Simulation summary

With B2GP-PLYP-D3(BJ)//ωB97X-D3(BJ), we obtain for gaseous Ru(CO)(CNMe) (name: carbonyl(methyl isocyanide)ruthenium) (remark: not checked against measurements; lacks the spin-orbit correction) an anion vertical detachment energy of 1.93 eV.

Calculations on gaseous ZrF4(NMe3) (name: tetrafluoro(trimethylamine)zirconium) with B2GP-PLYP-D3(BJ)//ωB97X-D3(BJ) (remark: not checked against measurements; the ion is at best metastable) yield an anion vertical detachment energy of 0.78 eV.

With CCSD(T)//ωB97X-D3(BJ), we obtain for gaseous RuFCl3 (name: trichlorofluororuthenium) (remark: not checked against measurements) an anion vertical detachment energy of 4.75 eV.

With B2GP-PLYP-D3(BJ)//ωB97X-D3(BJ), we obtain for gaseous AlH(NMe3) (name: hydrido(trimethylamine)aluminium) (remark: not checked against measurements; more diffuse functions might bind the anion more; the ion is at best metastable) an anion vertical detachment energy (the anion is in loosely held pieces) of 0.19 eV.

Calculations on gaseous TaFCl2 (name: dichlorofluorotantalum) with r2SCAN-D4//ωB97X-D3(BJ) (remark: not checked against measurements) yield an anion vertical detachment energy of 1.31 eV.

Calculations on gaseous RhCp(py) (name: (cyclopentadienyl)(pyridine)rhodium) with B2GP-PLYP-D3(BJ)//ωB97X-D3(BJ) (remark: not checked against measurements; lacks the spin-orbit correction) yield an anion vertical detachment energy (the anion is rearranged) of 1.92 eV.

With B2GP-PLYP-D3(BJ)//ωB97X-D3(BJ), we obtain for gaseous MnCl3 (name: manganese trichloride) (remark: not checked against measurements; spin-contaminated) an anion vertical detachment energy of 5.45 eV.

Calculations on gaseous Re(NMe2) (name: (dimethylamido)rhenium) with ωB97M-V//ωB97X-D3(BJ) (remark: not checked against measurements; includes a large, rough spin-orbit shift) yield an anion vertical detachment energy of 0.68 eV.

Calculations on gaseous PtOCl2 (name: dichlorooxoplatinum) with B2GP-PLYP-D3(BJ)//ωB97X-D3(BJ) (remark: not checked against measurements) yield an anion vertical detachment energy of 3.90 eV.

With ωB97M-V//ωB97X-D3(BJ), we obtain for gaseous SiF3(SH) (name: trifluoro(sulfanyl)silane) (remark: not checked against measurements; spin-contaminated) an anion vertical detachment energy (the anion is in loosely held pieces) of 3.21 eV.

With B2GP-PLYP-D3(BJ)//ωB97X-D3(BJ), we obtain for gaseous RuCl(NH2) (name: amidochlororuthenium) (remark: not checked against measurements; not a one-electron transition, so may not be a spectrum's first strong band) an anion vertical detachment energy of 2.01 eV.

With ωB97M-V//ωB97X-D3(BJ), we obtain for gaseous Co(CO)(NO)(SMe2) (name: carbonyl(dimethyl sulfide)(nitrosyl)cobalt) (remark: not checked against measurements; spin-contaminated; not a one-electron transition, so may not be a spectrum's first strong band) an anion vertical detachment energy of 0.82 eV.

Calculations on gaseous NiI (name: nickel monoiodide) with ωB97M-V//ωB97X-D3(BJ) (remark: not checked against measurements; the double hybrid and the other functionals disagree; a ground state's spin is unsure; probably a little low, as the bonds to iodine come out too short) yield an anion vertical detachment energy of 1.47 eV.

With B2GP-PLYP-D3(BJ)//ωB97X-D3(BJ), we obtain for gaseous CoMe(CO)4 (name: tetracarbonyl(methyl)cobalt) (remark: not checked against measurements; spin-contaminated) an anion vertical detachment energy (the anion is rearranged) of 1.95 eV.

Calculations on gaseous Bi(NMe2) (name: (dimethylamido)bismuth) with CCSD(T)//ωB97X-D3(BJ) (remark: not checked against measurements) yield an anion vertical detachment energy of 1.06 eV.

With r2SCAN-D4//ωB97X-D3(BJ), we obtain for gaseous Ru(OH) (name: hydroxoruthenium) (remark: not checked against measurements; a ground state's spin is unsure; not a one-electron transition, so may not be a spectrum's first strong band) an anion vertical detachment energy of 1.14 eV.

With CCSD(T)//ωB97X-D3(BJ), we obtain for gaseous ZrF(OH) (name: fluoro(hydroxo)zirconium) (remark: not checked against measurements) an anion vertical detachment energy of 0.99 eV.

Calculations on gaseous AlCl2(dmae) (name: dichloro(2-dimethylaminoethoxo)aluminium) with ωB97M-V//ωB97X-D3(BJ) (remark: not checked against measurements; the ion is at best metastable) yield an anion vertical detachment energy of 1.38 eV.

With CCSD(T)//ωB97X-D3(BJ), we obtain for gaseous Mo(PMe3) (name: (trimethylphosphine)molybdenum) (remark: not checked against measurements) an anion vertical detachment energy of 0.31 eV.

With r2SCAN-D4//ωB97X-D3(BJ), we obtain for gaseous CrF2 (name: chromium difluoride) (remark: not checked against measurements; an electronic state is unsure) an anion vertical detachment energy of 2.13 eV.

With CCSD(T)//ωB97X-D3(BJ), we obtain for gaseous Mo(CO)(PH3) (name: carbonyl(phosphine)molybdenum) (remark: not checked against measurements) an anion vertical detachment energy (the anion is rearranged) of 2.16 eV.

With B2GP-PLYP-D3(BJ)//ωB97X-D3(BJ), we obtain for gaseous ReF (name: rhenium monofluoride) (remark: not checked against measurements) an anion vertical detachment energy of 1.76 eV.

Calculations on gaseous RhCp(SMe2) (name: (cyclopentadienyl)(dimethyl sulfide)rhodium) with ωB97M-V//ωB97X-D3(BJ) (remark: not checked against measurements; spin-contaminated; lacks the spin-orbit correction) yield an anion vertical detachment energy of 0.94 eV.

Calculations on gaseous CF3CH=CF2 (name: 1,1,3,3,3-pentafluoropropene) with r2SCAN-D4//ωB97X-D3(BJ) (remark: not checked against measurements) yield an anion vertical detachment energy of 1.66 eV.

With ωB97M-V//ωB97X-D3(BJ), we obtain for gaseous Ni(NMe2)2 (name: bis(dimethylamido)nickel) (remark: not checked against measurements) an anion vertical detachment energy of 1.42 eV.

With PBE0-D3(BJ)//ωB97X-D3(BJ), we obtain for gaseous ZrI (name: zirconium monoiodide) (remark: not checked against measurements; probably a little low, as the bonds to iodine come out too short) an anion vertical detachment energy of 1.06 eV.

Calculations on gaseous Ir(EtCp)(CO) (name: carbonyl(ethylcyclopentadienyl)iridium) with B2GP-PLYP-D3(BJ)//ωB97X-D3(BJ) (remark: not checked against measurements) yield an anion vertical detachment energy of 1.97 eV.

Calculations on gaseous GaMe(OH2) (name: aqua(methyl)gallium) with ωB97M-V//ωB97X-D3(BJ) (remark: not checked against measurements; more diffuse functions might bind the anion more; the ion is at best metastable) yield an anion vertical detachment energy (the anion is in loosely held pieces) of 0.20 eV.

With B2GP-PLYP-D3(BJ)//ωB97X-D3(BJ), we obtain for gaseous Mo(NtBu)Cl2 (name: (tert-butylimido)dichloromolybdenum) (remark: not checked against measurements; a ground state's spin is unsure; spin-contaminated) an anion vertical detachment energy of 1.62 eV.

Calculations on gaseous Fe(CO)4(OH2) (name: aquatetracarbonyliron) with r2SCAN-D4//ωB97X-D3(BJ) (remark: not checked against measurements) yield an anion vertical detachment energy (the anion is in loosely held pieces) of 3.43 eV.

With r2SCAN-D4//ωB97X-D3(BJ), we obtain for gaseous CuO2 (name: copper dioxide) (remark: not checked against measurements; the double hybrid and the other functionals disagree) an anion vertical detachment energy of 3.49 eV.

Calculations on gaseous MgO (name: magnesium monoxide) with ωB97M-V//ωB97X-D3(BJ) (remark: not checked against measurements) yield an anion vertical detachment energy of 1.69 eV.